DFT results

Within RPBE-D3//r²SCAN+rVV10, MoF6 on an isolated monolayer of MoS2 (coverage 0.72 × 10¹⁴ cm⁻², molecular state) (remark: not checked against measurements; the gap nearly closes, so it's sensitive to the cell and method) is found to have an E_ads (negative for stable adsorption) of -0.35 eV. CO/hydroxylated bixbyite In2O3(111), bridging OH density 3.4 nm⁻² (coverage 0.56 × 10¹⁴ cm⁻², molecular state) was studied in RPBE-D3//r²SCAN+rVV10 (remark: not checked against measurements; at best metastable, as a reacted form is lower in r2SCAN+rVV10; a bond of the surface opens), where its E_ads (negative for stable adsorption) equals 0.15 eV. HCOOH on hydroxylated α-Al2O3(0001) with 15.3 bridging OH per nm² (coverage 0.73 × 10¹⁴ cm⁻², molecular state) was studied in rev-vdW-DF2//r²SCAN+rVV10 (remark: not checked against measurements), where its E_ads (negative for stable adsorption) equals -0.97 eV. Within r²SCAN+rVV10, WCl6 on clean Si(100)-p(2×2) with buckled dimers (coverage 0.85 × 10¹⁴ cm⁻², molecular state) (remark: this method missed its lab check; partly dissociated, with a bond stretched by over 18%; at best metastable, as a reacted form is lower in r2SCAN+rVV10) is found to have an E_ads (negative for stable adsorption) of -3.40 eV. Within ωB97M-V//r²SCAN+rVV10, thiophene adsorbed on fluorinated monoclinic HfO2(-111), with 18.3 F per nm² (coverage 0.76 per nm², intact) (remark: not checked against measurements; the surface is metastable, as it has a lower form; a bond of the surface opens) is found to have an E_ads (negative for stable adsorption) of -0.67 eV. Ru(EtCp)(dmpd) adsorbed on Ru(0001) precovered with 0.6 (EtCp) per nm² (1.59 nm² cell, dmpd: 2,4-dimethylpentadienyl) was studied in optB88-vdW//rev-vdW-DF2 (remark: the same calculation in rev-vdW-DF2 missed its lab check on clean surfaces), where its adsorption energy (negative values indicate binding) equals -1.34 eV and its shift in adsorption energy vs. the clean surface (positive if weaker) equals 0.15 eV. Within r²SCAN+rVV10, adsorbed Si2Cl6 on a dried amorphous SiO2 surface having strained, exposed Si atoms and 1.4 free OH groups per nm² (coverage 0.69 × 10¹⁴ cm⁻², molecular state) (remark: this method missed its lab check; one small patch, and a learned potential made the glass; the surface is metastable, as it has a lower form; at best metastable, as a reacted form is lower in r2SCAN+rVV10) is found to have an E_ads (negative for stable adsorption) of -0.75 eV. Ni(CH2CHCH2)2/NiSi2(111) (Si-terminated) was studied in rev-vdW-DF2 (remark: this method missed its lab check), where its adsorption energy (negative values indicate binding) equals -2.90 eV and its formation energy w.r.t. Ni(s) + CH4(g) + H2(g) equals 4.41 eV.